DFT results

Calculations on the gas-phase dissociative ionization e⁻ + InMe(NHMe) → InMe + NHMe⁺ (rearranged) + 2 e⁻ with r²SCAN-D4//ωB97X-D3(BJ) (remark: not checked against measurements) yield a thermochemical threshold Eth(0 K) of 7.51 eV.

Calculations on the gas-phase dissociative ionization e⁻ + BCl2(NEtMe) → BCl2 + NEtMe⁺ (rearranged) + 2 e⁻ with B2GP-PLYP-D3(BJ)//ωB97X-D3(BJ) (remark: not checked against measurements) yield a thermochemical threshold Eth(0 K) of 10.49 eV.

With r²SCAN-D4//ωB97X-D3(BJ), we obtain for the gas-phase dissociative electron attachment e⁻ + Ta(NtBu)F2 → TaF2⁻ + NtBu (remark: not checked against measurements; a ground state's spin is unsure) a thermochemical threshold Eth(0 K) of 4.80 eV.

With PBE0-D3(BJ)//ωB97X-D3(BJ), we obtain for the gas-phase dissociative ionization e⁻ + SnHCl3 → SnCl3 + H⁺ + 2 e⁻ (remark: not checked against measurements) a thermochemical threshold Eth(0 K) of 16.43 eV.

With PBE0-D3(BJ)//ωB97X-D3(BJ), we obtain for the electron-induced dipolar dissociation of gaseous CHF2CF2 into CHF2⁺ and CF2⁻ (parent molecule: 1,1,2,2-tetrafluoroethyl radical) (remark: not checked against measurements) a thermochemical threshold Eth(0 K) of 10.97 eV.

Calculations on the gas-phase dissociative electron attachment e⁻ + ZnEt2(NMe3) → ZnEt(NMe3)⁻ (as loosely held pieces) + C2H5 with r²SCAN-D4//ωB97X-D3(BJ) (remark: not checked against measurements) yield a thermochemical threshold Eth(0 K) of 2.15 eV.

With B2GP-PLYP-D3(BJ)//ωB97X-D3(BJ), we obtain for the gas-phase dissociative electron attachment e⁻ + V(OiPr) → V + OiPr⁻ (remark: not checked against measurements; a ground state's spin is unsure) a thermochemical threshold Eth(0 K) of 2.05 eV.

Calculations on dissociative electron attachment to gas-phase GeH2(GeH3) yielding H⁻ and GeH(GeH3) with CCSD(T)//ωB97X-D3(BJ) (remark: not checked against measurements) yield a thermochemical threshold Eth(0 K) of 1.78 eV.

With r²SCAN-D4//ωB97X-D3(BJ), we obtain for the process TiF4(AsH3)(g) + e⁻ → TiF3(AsH3)(g) + F⁺(g) + 2e⁻ (remark: not checked against measurements) a thermochemical threshold Eth(0 K) of 23.46 eV.

With CCSD(T)//ωB97X-D3(BJ), we obtain for dissociative ionization of gas-phase CH2FCHF2 by electron impact to give CHF2CHF⁺ + H + 2e⁻ (parent molecule: 1,1,2-trifluoroethane) a thermochemical threshold Eth(0 K) of 13.57 eV.

With B2GP-PLYP-D3(BJ)//ωB97X-D3(BJ), we obtain for gas-phase dissociative attachment (e + BBr3(CO) → CO + BBr3⁻) (remark: not checked against measurements) a thermochemical threshold Eth(0 K) of -0.79 eV.

Calculations on the gas-phase dissociative ionization e⁻ + CHCl=CHCl → CHCl⁺ + CHCl + 2 e⁻ (parent molecule: (Z)-1,2-dichloroethylene) with r²SCAN-D4//ωB97X-D3(BJ) (remark: a ground state's spin is unsure) yield a thermochemical threshold Eth(0 K) of 15.52 eV.